{"formula": "cubic platinum dialuminide", "sg": "Fm-3m, #225", "case": "fluorite-type structure, under a constant hydrostatic pressure of 4 GPa, in tension along [100], other stresses relaxed, stress and strain counted from the hydrostatic state", "xc": "r2SCAN meta-GGA", "remark": "past the first instability in r2SCAN", "transverse strain along [010] at 40% tensile strain [%]": -11.4, "transverse strain along [010] at 42.5% tensile strain [%]": -11.7, "transverse strain along [010] at 45% tensile strain [%]": -12.0, "transverse strain along [010] at 47.5% tensile strain [%]": -12.4, "transverse strain along [010] at 50% tensile strain [%]": -12.7, "transverse strain along [010] at 52.5% tensile strain [%]": -13.0}
{"formula": "4H-silicon carbide", "case": "P_Si-C_Si associate, in its lowest form at each charge", "xc": "DD-r2SCAN", "remark": "not checked against measurements", "lowest principal value of the force dipole tensor at defect charge q = +1, Fermi level at the top of the valence band (positive when it dilates the crystal) [eV]": -20.5, "P2 (principal elastic dipole components ordered P1 ≤ P2 ≤ P3, positive = expansive), q = +1, EF = E_VBM [eV]": -17.6, "largest elastic dipole eigenvalue at charge +1, Fermi energy at the valence-band maximum (positive if the lattice expands) [eV]": -16.0}
{"formula": "amorphous In-Ga oxide (In:Ga = 2:1)", "case": "O atom (bonded to 2 In and 1 Ga; 3.25 Å from the defect) at an O vacancy holding one H (charge -1; as H on metal; the missing O was bonded to 2 In and 1 Ga; nearest metals In at 1.9 Å, In at 2.0 Å, Ga at 2.8 Å, In at 3.4 Å and In at 3.4 Å)", "xc": "LAK on r2SCAN geometries", "remark": "such values missed their lab check; a learned potential made the glass; it may ionize in a larger cell; metals trap two of the electrons, and in HSE06 such forms are almost never as stable as charge +1; includes a lasting rearrangement of the glass", "¹⁷O quadrupolar coupling constant C_Q [MHz]": 4.36}
{"formula": "amorphous multicomponent oxide with In, Ga and Zn cations in a mole ratio of 1:2:1", "case": "O atom (bonded to 1 In, 1 Ga and 1 Zn at 1.81 to 2.10 Å), defect-free, quenched sample 8", "xc": "HSE06 on r2SCAN geometries", "remark": "such values missed their lab check; a learned potential made the glass; the sign means little, as η is near 1", "¹⁷O quadrupolar coupling constant C_Q [MHz]": 3.44}
{"formula": "(2×1) phase of H-covered Ge(001)", "case": "reaction GeCl2(g) + H* → GeHCl2* (insertion in a surface bond) at a surface Ge atom, 2.56 nm² cell", "xc": "RPBE//r2SCAN+rVV10", "remark": "not checked against measurements", "binding energy before reaction (negative if bound) [eV]": 0.21, "energy of reaction, from isolated reactants to product [eV]": -0.31}
{"formula": "baddeleyite (zirconium dioxide)", "case": "Sr_Zr-Nb_Zr associate, charge -2, spin 1/2, about C1 symmetry, nucleus: O with 1 Zr at 1.99 Å, 1 Nb at 2.01 Å and 1 Sr at 2.44 Å, 2.01 Å from the atom with the most spin", "xc": "r2SCAN on HSE06 geometries", "∫(ρ↑ − ρ↓) dV over the atom's Voronoi cell [electrons]": 0.036}
{"formula": "the reaction Si2H6* → 2 SiH3* on Si-terminated Mo3Si(110) precovered with 8.9 Si per nm²", "case": "1.35 nm² cell", "xc": "rev-vdW-DF2", "length of the breaking Si-Si bond at the TS [Å]": 2.59, "TS imaginary mode frequency with a frozen slab (absolute value) [cm^-1]": 308, "total net Bader charge of the adsorbed species in the TS geometry [e]": 0.06, "zero-point vibrational energy correction to the forward reaction barrier [eV]": -0.04}
{"formula": "amorphous multicomponent oxide with In, Ga and Zn cations in a mole ratio of 3:2:1", "case": "Ga atom (bonded to 5 O; 3.67 Å from the defect) at an O vacancy (charge 0; the missing O was bonded to 2 In, 1 Ga and 1 Zn; nearest metals Zn at 1.5 Å, Ga at 1.7 Å, In at 2.2 Å, In at 2.7 Å and In at 3.2 Å)", "xc": "LAK on r2SCAN geometries", "remark": "such values missed their lab check; a learned potential made the glass", "⁷¹Ga quadrupolar coupling constant C_Q [MHz]": 24.9}
{"formula": "gas-phase reaction e + Nb(NH2)5 → NH2⁺ + Nb(NH2)4 + 2e", "xc": "CCSD(T)//ωB97X-D3(BJ)", "remark": "not checked against measurements", "thermodynamic energy threshold E_thr at 0 K [eV]": 13.99}
{"formula": "wurtzite GaN", "sg": "P63mc", "case": "Mn on Ga's site next to Si on Ga's site, charge +1, Cs symmetry", "xc": "PBEsol at r2SCAN's lattice", "mean Si–N distance (defect Si to 4 N neighbours) [Å]": 1.784}
{"formula": "HNMe2 adsorbed on β-Si3N4(0001) with 6.0 Cl and 6.0 NH per nm²", "case": "coverage 0.67 per nm², intact", "xc": "rev-vdW-DF2//r2SCAN+rVV10", "remark": "not checked against measurements", "adsorption energy, negative when adsorption is favourable [eV]": -0.27}
{"formula": "orthorhombic nickel monosilicide", "sg": "Pnma, #62", "case": "N at a vacancy of Ni near Ni on Si's site", "xc": "LAK + defect scattering theory", "remark": "not checked against measurements; another form has nearly the same energy", "Δρ0,avg/c in the dilute limit [μΩ cm per at.%]": 35.3}